First-principles data

r2SCAN gives volume diffusion of Be in fcc Rh (remark: this method missed its lab check) an energy of substitutional Be relative to the lowest-energy Be configuration there of 0.00 eV, a relative stability of the Be_Rh–V_Rh pair (energy above the most stable Be state there) of 1.79 eV and a Be interstitial(cy) energy relative to the Be ground-state configuration there of 1.32 eV.